Simulation summary

In₃Na (space group Pnma, #62), (011) facet
functional: r2SCAN
E_vac − EF: 3.25 eV

Th₅NiN₄ (space group Cmcm, #63), (111) facet, NSP calculation
functional: r2SCAN
E_vac − EF: 2.58 eV